Q: What does r2SCAN+rVV10 with HSE06 band edges give for R3̄ NaBiO₃(0001)/P6₃mc AlN(112̄0)?
A: The hole barrier from NaBiO₃ into AlN is -1.78 eV and the electron barrier from AlN into NaBiO₃ is -4.79 eV.

Task: estimate the r2SCAN+rVV10 with HSE06 band edges result for I41/amd TbPO4(110) on Pm-3m BaSnO3(100) (remark: 4f levels left out).
Answer: hole barrier from TbPO₄ into BaSnO₃ -1.12 eV and electron barrier from BaSnO₃ into TbPO₄ 4.21 eV

Q: What does r2SCAN+rVV10 with HSE06 band edges give for P42/nmc ZrO2(100) on Fd-3m Si(100)?
A: The hole barrier from ZrO₂ into Si is -3.96 eV and the electron barrier from Si into ZrO₂ is 0.615 eV.
Experimentally, the interface of Si with ZrO2 has a valence band offset of 3.1 eV (Si's edge is the higher, photoemission) and a conduction band offset of 1.7 eV (ZrO2's edge is the higher, ultrathin film on Si, X-ray photoemission).

Task: estimate the r2SCAN+rVV10 with HSE06 band edges result for P3₁21 Se(101̄0)/C2/c BiVO₄(110).
Answer: hole barrier from Se into BiVO₄ 1.05 eV and electron barrier from BiVO₄ into Se -0.518 eV

Task: estimate the r2SCAN+rVV10 with HSE06 band edges result for P3̄1m PbSb₂O₆(112̄0)/P6₃/mmc InSe(0001).
Answer: hole barrier from PbSb₂O₆ into InSe -1.51 eV and electron barrier from InSe into PbSb₂O₆ 0.584 eV

Q: What does r2SCAN+rVV10 with HSE06 band edges give for Pnma NaMgF₃(010)/I4̄ ZnAl₂Se₄(100)?
A: The hole barrier from NaMgF₃ into ZnAl₂Se₄ is -1.97 eV and the electron barrier from ZnAl₂Se₄ into NaMgF₃ is 4.41 eV.

Q: What does r2SCAN+rVV10 with HSE06 band edges give for P2₁/m ZrSe₃(001)/P2/c Lu₂WO₆(001)?
A: The hole barrier from ZrSe₃ into Lu₂WO₆ is 1.50 eV and the electron barrier from Lu₂WO₆ into ZrSe₃ is -2.30 eV.

Task: estimate the r2SCAN+rVV10 with HSE06 band edges result for R3̄ BiI₃(0001)/R3̄m Bi₂Se₃(0001).
Answer: hole barrier from BiI₃ into Bi₂Se₃ -0.909 eV and electron barrier from Bi₂Se₃ into BiI₃ 0.871 eV

Q: What does r2SCAN+rVV10 with HSE06 band edges give for Pm-3m CsPbCl3(110) on I-42d CuGaS2(101)?
A: The hole barrier from CsPbCl₃ into CuGaS₂ is -0.280 eV and the electron barrier from CuGaS₂ into CsPbCl₃ is -0.912 eV.

Task: estimate the r2SCAN+rVV10 with HSE06 band edges result for Ibam Ba2ZnAs2(110) on P-3m1 SnS2(0001).
Answer: hole barrier from Ba₂ZnAs₂ into SnS₂ 1.95 eV and electron barrier from SnS₂ into Ba₂ZnAs₂ 0.782 eV

Task: estimate the r2SCAN+rVV10 with HSE06 band edges result for P2₁/c LaTaO₄(001)/I4̄2d ZnSnP₂(110), coincidence cell 2.
Answer: hole barrier from LaTaO₄ into ZnSnP₂ -3.03 eV and electron barrier from ZnSnP₂ into LaTaO₄ 0.254 eV

Q: What does r2SCAN+rVV10 with HSE06 band edges give for F4̄3m YNiSb(110)/Fm3̄m KBr(100)?
A: The hole barrier from YNiSb into KBr is 4.57 eV and the electron barrier from KBr into YNiSb is -0.542 eV.

Q: What does r2SCAN+rVV10 with HSE06 band edges give for Pn3̄m Cu₂O(111)/Fd3̄m Mg₂GeO₄(111)?
A: The hole barrier from Cu₂O into Mg₂GeO₄ is 3.01 eV and the electron barrier from Mg₂GeO₄ into Cu₂O is -0.291 eV.

Task: estimate the r2SCAN+rVV10 with HSE06 band edges result for R-3m TlErS2(0001) on P4mm PbTiO3(100) (remark: 4f levels left out).
Answer: hole barrier from TlErS₂ into PbTiO₃ 1.59 eV and electron barrier from PbTiO₃ into TlErS₂ 0.547 eV

Q: What does r2SCAN+rVV10 with HSE06 band edges give for R-3m RbHoS2(0001) on Fd-3m Ge(100), fit 2 (remark: 4f levels left out)?
A: The hole barrier from RbHoS₂ into Ge is -0.502 eV and the electron barrier from Ge into RbHoS₂ is 1.98 eV.

Q: What does r2SCAN+rVV10 with HSE06 band edges give for Pmc2₁ InGaN₂(110) [wurtzite (10-10)]/Pmc2₁ AlInN₂(110) [wurtzite (10-10)], coincidence cell 2?
A: The hole barrier from InGaN₂ into AlInN₂ is 0.366 eV and the electron barrier from AlInN₂ into InGaN₂ is -0.555 eV.

Task: estimate the r2SCAN+rVV10 with HSE06 band edges result for P-3m1 Cs2PtC2(11-20) on C2/c BiVO4(010), fit 2.
Answer: hole barrier from Cs₂PtC₂ into BiVO₄ 2.46 eV and electron barrier from BiVO₄ into Cs₂PtC₂ 0.837 eV

Task: estimate the r2SCAN+rVV10 with HSE06 band edges result for Fm3̄m Rb₂O(110)/I4̄2d CuGaSe₂(110).
Answer: hole barrier from Rb₂O into CuGaSe₂ -0.548 eV and electron barrier from CuGaSe₂ into Rb₂O 0.834 eV

Task: estimate the r2SCAN+rVV10 with HSE06 band edges result for Cccm SrGa₂Te₄(010)/P6₃/mmc MoSe₂(0001).
Answer: hole barrier from SrGa₂Te₄ into MoSe₂ 1.09 eV and electron barrier from MoSe₂ into SrGa₂Te₄ 0.539 eV

Task: estimate the r2SCAN+rVV10 with HSE06 band edges result for R3̄m RbLaS₂(0001)/Fm3̄m Li₂O(111).
Answer: hole barrier from RbLaS₂ into Li₂O 2.00 eV and electron barrier from Li₂O into RbLaS₂ -1.24 eV

Q: What does r2SCAN+rVV10 with HSE06 band edges give for C2/m As2Te3(100) on R-3m Ba3V2O8(0001)?
A: The hole barrier from As₂Te₃ into Ba₃V₂O₈ is 1.38 eV and the electron barrier from Ba₃V₂O₈ into As₂Te₃ is -3.30 eV.

Task: estimate the r2SCAN+rVV10 with HSE06 band edges result for Pna2₁ MgGeN₂(010)/F4̄3m ZnS(100).
Answer: hole barrier from MgGeN₂ into ZnS -0.389 eV and electron barrier from ZnS into MgGeN₂ 0.373 eV

Q: What does r2SCAN+rVV10 with HSE06 band edges give for P2₁2₁2₁ As₂O₅(100)/F4̄3m ZnTe(100)?
A: The hole barrier from As₂O₅ into ZnTe is -3.55 eV and the electron barrier from ZnTe into As₂O₅ is -1.79 eV.

Task: estimate the r2SCAN+rVV10 with HSE06 band edges result for I4̄3d Th₃Sb₄(110)/F4̄3m BeS(110).
Answer: hole barrier from Th₃Sb₄ into BeS 2.60 eV and electron barrier from BeS into Th₃Sb₄ -1.35 eV